DFT results

Within DFT-LDA, TeSbCl (space group P3m1) is found to have a calculated energy band gap of 1.02 eV.
Within r2SCAN+SOC, Hf3Ti2S5Se5 (space group Cm) (-1% biaxial strain in the (010) plane) (remark: doubtful: the gap is so narrow that the bands may be crossed or inverted) is found to have a calculated energy band gap of 0.11 eV.
Au2AsPSe8 (space group P-4) was studied in r²SCAN (remark: doubtful: so small a gap may close between the k-points), where its calculated energy band gap equals 0.09 eV.
InAl4Sb4As (space group I-4) was studied in r²SCAN, where its calculated energy band gap equals 1.52 eV.
Within GFN1-xTB (tight binding), C2GeSi (space group R3m) is found to have a calculated energy band gap of 0.00 eV.
Within OFR2, GaTlLi2Se4 (space group Ama2) (remark: doubtful: the gap is so narrow that the bands may be crossed or inverted) is found to have a calculated energy band gap of 0.14 eV.
AlAuV4Ge2 (space group P-6m2) was studied in LDA (VWN), where its calculated energy band gap equals 0.00 eV.
Within WC, TiCu3Al2 (space group P63/mmc) is found to have a calculated energy band gap of 0.00 eV.
LuAlLa2O6 (space group Pm) (+2% uniaxial strain along [001]) was studied in HSE06@PBE, where its calculated energy band gap equals 5.00 eV.
Al2CoMn (space group P4/mmm) (on the lattice of MnCoZn2) was studied in PBEsol+DMFT, where its calculated energy band gap equals 0.00 eV.
Nb2Y5O12 (space group C2/m) (+2% biaxial strain in the (001) plane, other dimensions held) was studied in r²SCAN, where its calculated energy band gap equals 0.00 eV.
SbB3N4 (space group Cm) (on the lattice of AlB3N4) was studied in GFN1-xTB (tight binding) (remark: doubtful: it relaxed to a cell whose proportions differ from the given one's by over 8%), where its calculated energy band gap equals 0.92 eV.
AlAg6Ni (space group P4/mmm) was studied in HSE, where its calculated energy band gap equals 0.00 eV.
ZnCd3S3Te (space group P3m1) (+2% uniaxial strain along [11-20]) was studied in HSE, where its calculated energy band gap equals 0.59 eV.
Within TM, Y2Au5P2 (space group P4/mmm) is found to have a calculated energy band gap of 0.00 eV.
Within revTPSS, NbZr3N (space group Pm-3m) is found to have a calculated energy band gap of 0.00 eV.
Within HSE06+D3(BJ), GaAlAu2S4 (space group I222) is found to have a calculated energy band gap of 1.92 eV.
Within optPBE-vdW, Zn5STe4 (space group I-4) is found to have a calculated energy band gap of 1.04 eV.
HfBaAsPO8 (space group Cm) (+2.4% biaxial strain in the (100) plane, other dimensions held) was studied in HSE, where its calculated energy band gap equals 6.28 eV.
Within M08-HX, C7H8S (space group P2_1) (+2.4% biaxial strain in the (010) plane) is found to have a calculated energy band gap of 6.75 eV.
Pd3RhFe4 (space group P4/mmm) was studied in HISS, where its calculated energy band gap equals 0.00 eV.
CuAg4Co3 (space group P2/m) was studied in rSCAN, where its calculated energy band gap equals 0.00 eV.
Within HSE, CaAl2P2 (space group R-3m) is found to have a calculated energy band gap of 0.81 eV.
Within HSE, Zn2Au2LaCd (space group P-3m1) (+2.25% uniaxial strain along [11-20], other dimensions held) is found to have a calculated energy band gap of 0.00 eV.